* BaSbO3 in C2/m, +0.75% uniaxial strain along [001]: PBEsol (remark: doubtful) effective mass of electrons 0.27 m_0
* ordered Mg₀.₅Cd₀.₅S₀.₇₅Se₀.₂₅ in R3̄m, rhombohedral: SevenNet-0 (machine-learned potential) incompressibility 69 GPa